DFT results

Crystal; System; Method; Remark; Result
Si(100)-(2×1), with one F on each dimer atom; "Co atom (in C7H5CoO2; bonded to 7 C) of reacted CoCp(CO)2 (inserted into a surface Si-Si bond), coverage 0.85 per nm²"; r2SCAN on r2SCAN+rVV10 geometries; other products may be lower; "Bader charge on Co in the ground state 0.62 e; Bader atomic charge q(Co) in the core-hole final state, hole charge counted 0.47 e; change in adsorbate Bader electron population from the ground state to the core-hole state (overestimates electron transfer) 0.33"
the reaction Al(CH3)3Cl* + TiCl3* → Al(CH3)2Cl* + Ti(CH3)Cl3* on Al-terminated γ-TiAl(110); -; harmonic transition-state theory on rev-vdW-DF2; "this method missed its lab check on barriers; the saddle is only one stage's, and another may be higher; DFT didn't follow the whole path"; "log10 k_fwd (s⁻¹ per site, unit coverages) at 200 °C 12.1; log10 k_fwd (s⁻¹ per site, unit coverages) at 300 °C 12.2; log10 k_fwd (s⁻¹ per site, unit coverages) at 400 °C 12.2; log10(k_rev/s⁻¹) at 300 °C, per site at unit coverages 5.8"
CH₃C adsorbed on Mo(111); 1.2 nm² cell; rev-vdW-DF2; a forced packing, past saturation; "work function at an adsorbate density of 11.6 nm⁻² 3.19 eV; mean Bader partial charge summed over each adsorbate, at 11.6 adsorbates per square nanometer -0.78 e"
the reaction Ti(N(CH3)2)2Cl2(g) + 3 Al(CH3)3(g) → Al3Ti(s) + 2 CH3NCH2(g) + 9/2 C2H6(g) + 2 HCl(g); -; optB88-vdW//rev-vdW-DF2; this method missed its lab check, putting depositions too far uphill; "ΔE_elec of reaction 2.49 eV; reaction free energy ΔG(T = 200 °C, pi = 1 bar for each gas) 0.71 eV; reaction free energy ΔG(T = 300 °C, pi = 1 bar for each gas) 0.34 eV; reaction free energy ΔG(T = 400 °C, pi = 1 bar for each gas) -0.01 eV"
gas-phase reaction Ni(acac)2 → Ni(CH3C(O)CHCO)(acac) + CH3; acac: acetylacetonate; CCSD(T)//PBE0-D3(BJ); "not checked against measurements; a ground state's spin is unsure"; reaction enthalpy ΔrH at T = 298 K 309.8 kJ mol⁻¹
gas-phase ion-pair formation e⁻ + GaMePh → GaMe⁺ + Ph⁻ + e⁻; -; B2GP-PLYP-D3(BJ)//ωB97X-D3(BJ); not checked against measurements; thermodynamic energy threshold E_thr at 0 K 8.67 eV
amorphous oxide with a metal composition of In:Ga:Zn = 4:2:3; "In atom (neighbours O at 2.08, 2.08, 2.10, 2.14 and 2.22 Å; nearest metal Zn at 2.97 Å; 3.18 Å from the defect) at interstitial H (charge 0; as H on metal; nearest metals Zn at 1.7 Å, In at 2.4 Å, Zn at 3.0 Å, In at 3.2 Å and Zn at 3.2 Å)"; r²SCAN; "a learned potential made the glass; the structure isn't a minimum in HSE06; this form is never the stable one in HSE06"; "atomic s spin population ρs in the PAW sphere -0.001 electrons; p-orbital spin population in the atom's PAW sphere -0.001 electrons; spin-up minus spin-down d occupation in the atom's PAW sphere 0.000 electrons"
one Mo atom on free-standing monolayer 1H-MoSe2 with one Se vacancy in the upper face; -; rev-vdW-DF2 on r2SCAN+rVV10 geometries; "not checked against measurements; the top is a crossing of two electronic states; from below, a trap on the path costs more to leave; assumes that the spin changes freely"; activation energy for passing through the sheet from above, starting from the landing site 2.89 eV
hydroxyl-covered wurtzite-type ZnO(0001) bearing 5.6 bridge-bonded OH groups per square nanometer; "surface O atom (bonded to H and 2 Zn; accepting an H bond from O; 0.3 Å above the adsorbate-free surface's top heavy atom) beside reacted HBr (split into Br (on Zn) and H (on O)), coverage 0.92 per nm²"; HSE06 ΔSCF on r2SCAN+rVV10 geometries; "its lab check passed, but had no case like this; the slab has an unscreened polarization field; the slab's own field lowers the top's lines by roughly 0.2 eV against the substrate's; other products may be lower"; "EB(O 1s) (adsorbate-free surface E_vac = 0, calibrated to one experimental line) 534.67 eV; O 1s binding energy shift relative to the substrate peak 1.56 eV"
Sn-O bond breaking by HF(aq) plus H₃O⁺(aq) in SnO₂ modeled as a Sn(OH)₂F-OSn(OH)₃ cluster; 3 further explicit waters, etchant at 1 mol/L, its parts already together, a path on which the metal first binds the new group; ωB97M-V/C-PCM//B3LYP-D4; "this method missed its lab check; includes the metal's uptake of water; the metal may hold too few waters; forms with a further bridge, which can be much lower, were left out"; "ΔGRC relative to isolated reactants (T = 25 °C) -108.2 kJ mol⁻¹; Gibbs energy change at 25 °C from the separated reactants to the first intermediate (bond uncleaved, metal bearing a new group other than water) -177.3 kJ mol⁻¹; ΔG(IM2) relative to isolated reactants (bond unbroken, new metal-bound group other than H₂O, T = 25 °C) -102.1 kJ mol⁻¹; Gibbs free energy of TS3 (Sn-O bond cleavage) relative to the separated reactants at 25 °C -99.2 kJ mol⁻¹; G_rel of the product complex (25 °C, reference: infinitely separated reactants) -154.8 kJ mol⁻¹"
wurtzite-structure GaN with 25% of its cation sites occupied by La; stress-free, one quasi-random Ga36La12N48 cell; HSE06 on r2SCAN+rVV10 geometries; this method missed its lab check; theoretical bandgap (counting any defect levels) 2.36 eV
amorphous InGaZnO4 of low density (4.75 g/cm³); "O atom (bonded to 1 In and 2 Zn; 2.97 Å from the defect) at an O vacancy holding one H (charge +1; as H on metal; the missing O was bonded to 1 Ga and 3 Zn; nearest metals Ga at 1.7 Å, Zn at 2.0 Å, Zn at 2.3 Å, Zn at 2.6 Å and Ga at 3.8 Å)"; HSE06 on r2SCAN geometries; "such values missed their lab check; a learned potential made the glass"; ¹⁷O quadrupole coupling C_Q (eQV_zz/h) 5.80 MHz
clean TiN(100); dichlorodimethylsilane adsorbed, 1.16 nm² cell; transition-state theory on rev-vdW-DF2//r2SCAN+rVV10; not checked against measurements; "activation energy of non-dissociative desorption at 250 °C (Arrhenius) 1.20 eV; 150 °C rate constant for desorption as the intact molecule, as log10(k/s⁻¹) 3.5; 250 °C rate constant for desorption as the intact molecule, as log10(k/s⁻¹) 6.3; 350 °C rate constant for desorption as the intact molecule, as log10(k/s⁻¹) 8.1; 450 °C rate constant for desorption as the intact molecule, as log10(k/s⁻¹) 9.4"
CH₃N(CH₂)CH₂CH₂N(CH₃)CH₃/CoAl(110) with mixed Al/Co termination; -; r2SCAN+rVV10//rev-vdW-DF2; "the same calculation in rev-vdW-DF2 missed its lab check; the slab's lower magnetic state isn't used"; energy of formation from CH₄(g), NH₃(g) and H₂(g) 5.22 eV
ZnO:Cd (P63mc, [Cd] = 2.6×10²¹ cm⁻³, 6.25% of Zn sites); periodic array of neutral dopants, at the undoped r2SCAN lattice, no spin-orbit coupling; TASK on r2SCAN geometries; not checked against measurements; dopant scattering strength for electrons 1.05 eV from the band edge at scattering vector 0.60 Å⁻¹, as rms matrix element times cell volume 53 eV Å³
isolated neutral Ne–Ru atom pair; lowest electronic state found, classical scattering by the repulsive part of the potential, by centre-of-mass energy; scalar-relativistic MP2; not checked against measurements; "momentum-transfer cross section at 100 eV 3.12 Å²; momentum-transfer cross section at 300 eV 1.80 Å²; momentum-transfer cross section at 1000 eV 0.914 Å²; momentum-transfer cross section at 3000 eV 0.429 Å²"